DFT results

1. bare ruthenium(0001), reaction [C3H3N2]* + Ru(tmm)(CO)3 → [C3H3N2]Ru(tmm)(CO)2* + CO (Ru(tmm)(CO)3 = tricarbonyl(trimethylenemethane)ruthenium) at a full inhibitor layer of imidazole (bound by imidazole → C3H3N2* + ½ H2; 4.4 per nm²), less one molecule per cell,, cell footprint 1.57 nm², gas pressure set to 10 Pa: transition-state theory on r2SCAN+rVV10 (remark: not checked against measurements; from a constrained structure, not a true saddle; other bonds change too; the top may be a constrained point on the way into the layer; with estimated vibrations) log10 of the net rate per site in s⁻¹, ignoring competing reactions (150 °C) -14.1, log10 of the net rate per site in s⁻¹, ignoring competing reactions (250 °C) -11.6, log10 of the net rate per site in s⁻¹, ignoring competing reactions (350 °C) -9.9
2. W(110) with a (2×1) overlayer of 0.5 ML O in threefold hollow sites, reaction C3H9Si* → CH3* + C2H6Si* at a full inhibitor layer of (dimethylamino)trimethylsilane (bound by SiMe3(NMe2) → SiC3H9* + C2H6N*; 1.2 per nm²), 1.70 nm² supercell: transition-state theory on optB88-vdW//r2SCAN+rVV10 (remark: r2SCAN+rVV10 missed its lab check on layers' densities and losses; faster ways of decomposing weren't searched; the product can fall back, so it assumes a further step that takes 1 s; the products may lie far above their lowest places; with estimated vibrations) log10 of the net rate per site in s⁻¹, ignoring competing reactions (150 °C) -9.4, log10 of the net rate per site in s⁻¹, ignoring competing reactions (250 °C) -7.4, log10 of the net rate per site in s⁻¹, ignoring competing reactions (350 °C) -6.3, log10 of the net rate per site in s⁻¹, ignoring competing reactions (450 °C) -5.5